Computed values

Crystal; System; Method; r(Ge–H) (newly formed bond, product) [Å]
slab of Ge(111) whose top-layer atoms are each capped with one H; etch step (*Ge)Ge(OH)3 + H2O(g) → *GeH + Ge(OH)4(g) (H2O breaking the last Ge-Ge back bond), 1.25 nm² surface cell; r2SCAN+rVV10; 1.54